First-principles data

Formula; Symmetry; System; Functional; Remark; Result
amorphous HfO2 with 6.7 OH groups/nm²; -; O atom (bonded to H and C, and to Hf of the surface) of intact adsorbed CF3COOH, adsorbate coverage of 0.84 per nm²; PBEsol ΔSCF on r2SCAN+rVV10 geometries; "its lab check passed, but had no case like this; one small patch, and a learned potential made the glass; at best metastable, as a reacted form is lower; a bond of the surface opens"; "binding energy E_b of the oxygen 1s level with respect to the vacuum level of the surface without adsorbates (calibrated to one measured line) 537.58 eV; O 1s binding energy shift relative to the substrate peak 3.07 eV"
polar Pca2_1 ZrO2(001) slab between the Ti faces of two TiN(111) electrodes shorted together; -; 4 cation planes thick, rock-salt TiN strained to fit the film, abrupt single-domain model, polarization counted from cubic fluorite, polarity named as it started, at the interface that the polarization points toward; r2SCAN+rVV10; "not checked against measurements; the film distorted out of its phase; the film reconstructed here"; "out-of-plane separation Δz between the film's outermost cations and the electrode's terminating plane 2.63 angstrom; buckling of the first electrode layer 0.25 angstrom; Bader charge summed over the near half of the electrode, per interface area 5.64 e/nm²; avg. Bader charge, outermost film O -1.42 e; Δz_max of the film's O beyond its outermost cations 1.49 angstrom"
surface reaction Ir(C2H5)(CO)3_ads → Ir(C2H4)(CO)3_ads + H_ads on single-crystal Ir(111); -; -; RPBE//rev-vdW-DF2; "a ligand is bound by another atom than usual; only an estimate, as no saddle converged; further bonds break past the saddle"; activation energy from the adsorbed reactant 0.56 eV
single Cu adatom at an A-type step on Cu(111) with Ni in every other edge site; -; -; RPBE; "the same calculation in r2SCAN+rVV10 missed its lab check on metal adatoms; the added element's arrangement is assumed"; adsorption energy at the base of the step, with respect to an isolated atom (negative means binding) -2.888 eV
Ti3AlN; Pm-3m; r2SCAN structure; LAK + Boltzmann transport with a constant mean free path; "the same calculation in r2SCAN missed its lab check; the lattice has imaginary phonons at 295 K in one or more functionals"; ordinary Hall coefficient for ω_cτ ≪ 1 at 295 K (R_H < 0 for electrons) 2.88 ×10⁻¹⁰ m³/C
amorphous InGaZnO4 generated with a cooling rate of 3 K/ps; -; "Zn atom (bonded to 4 O; 2.65 Å from the defect) at interstitial H (charge +1; as a hydroxyl; nearest metals Ga at 2.4 Å, In at 2.6 Å, Zn at 2.7 Å, Zn at 2.7 Å and Ga at 2.9 Å)"; DFT (r2SCAN); "not checked against measurements; a learned potential made the glass; without the cell's charged background, about 0.2 eV higher per unit of positive charge; with the core hole its sign may differ"; "initial-state zinc 1s core-electron binding energy minus its mean value in the film without defects -0.42 eV; Zn 1s BE shift (initial state only, same atom, defective minus pristine) -0.11 eV"
ZB AlN containing 16.7% lutetium (cation basis); -; fully relaxed, single Al40Lu8N48 SQS; DFT (LDA); not checked against measurements; energy referenced to the wurtzite polymorph 71.7 meV per formula unit
In-Ga-Zn oxide (amorphous, 1:2:1 metal atomic ratio); -; "O atom (bonded to 1 In and 2 Ga; 2.74 Å from the defect) at interstitial H (charge -1; as a hydroxyl; nearest metals Ga at 2.4 Å, Zn at 2.5 Å, Zn at 2.5 Å, In at 2.6 Å and Ga at 2.8 Å)"; DFT (r2SCAN); "such values missed their lab check; a learned potential made the glass; metals trap two of the electrons, and in HSE06 such forms are almost never as stable as charge +1"; "¹⁷O quadrupolar coupling constant C_Q 4.59 MHz; electric field gradient asymmetry parameter 0.83"